formula	symmetry	system	method	remark	result
(10-10)-oriented trigonal Fe2Co surface	P-3m1, no. 164	3.4 Å film	DFT-r2SCAN	doubtful	E_vac − EF 4.10 eV
(100)-oriented tetragonal ZrTa2WC4 surface	I-4m2, no. 119	8.9 Å film	PET-MAD-S 1.6 (machine-learned potential)	-	specific surface energy 1.27 J/m²
monoclinic ordered In0.75Ga0.25Sb0.75As0.25	Pm, no. 6	-	DFT-r2SCAN	doubtful: this method may have relaxed the cell to another structure than the given one	mixing energy relative to In3GaAs4 and In3GaSb4 in the Amm2 structure 7.678 meV/atom
trigonal Cs2Br2Cl3F	P3m1, no. 156	-	DFT-HSE06	-	volume 46.1 Å^3/atom
monoclinic TaW3S4Se4	Cm, no. 8	-	optB86b-vdW	-	density of electronic states g(E) within roughly 0.4 eV on either side of the Fermi level 0.278 states/eV per atom
tetragonal Co2HfSi2	I4/mmm, no. 139	Fe atom occupying a Co lattice site (Fe_Co), 1 in 10	MACE-MPA-0 (machine-learned potential)	-	substitution energy 0.33 eV
(001)-oriented monoclinic hafnium(IV) nitride surface	C2/m, no. 12	5.4 Å film	DFT-PBEsol	-	electron affinity (EA) 3.26 eV
monoclinic ordered Mg0.75Zn0.25S0.75Te0.25	Pm, no. 6	-	DFT-PBEsol	-	theoretical band gap 1.98 eV
rhombohedral Nb3Mo3AgAl	R3, no. 146	neutral antisite Nb on the Mo sublattice (Nb_Mo), 32-atom cell	r2SCAN+SOC	-	density of electronic states g(E) within roughly 0.4 eV on either side of the Fermi level 1.022 states/eV per atom
tetragonal In2B2PSb3	P-4m2, no. 115	-	DFT (LDA)	-	density of electronic states g(E) within roughly 0.4 eV on either side of the Fermi level 0.136 states/eV per atom
tetragonal La4AgAl	P4/mmm, no. 123	-	r2SCAN+SOC	-	E_form -0.19 eV/atom
Cr2Mn	-	film, in (0001) orientation,, about 12 Å thick ({111} on the underlying cubic axes), with Mo for the outermost Cr	PBEsol+SOC	-	E_vac − EF 3.82 eV
tetragonal TaCoAl2	P4/mmm, no. 123	neutral Al-site vacancy (V_Al), 32-atom cell	DFT-HSE06	-	density of electronic states g(E) within roughly 0.4 eV on either side of the Fermi level 0.274 states/eV per atom
ScZrSe	-	film, in (101) orientation,, about 10 Å thick (on the ordered crystal's own axes), with Ga for the outermost Sc	DFT-PBEsol	-	density of electronic states g(E) within roughly 0.2 eV on either side of the Fermi level 0.805 states/eV per atom
cubic calcium pyroniobate	Fd-3m, no. 227	K atom occupying a Nb lattice site (K_Nb), 1 in 8	DFT-r2SCAN	-	lattice parameter a 10.54 Å; average bond length at the dopant site (6 nearest neighbors) 2.556 Å; relative change in mean atomic volume 3.187 %
Ti4AlAsN2	P-6m2	neutral Al-on-Ti antisite (site 1 of 2), 32-atom cell	DFT-r2SCAN	-	density of electronic states g(E) within roughly 0.4 eV on either side of the Fermi level 0.419 states/eV per atom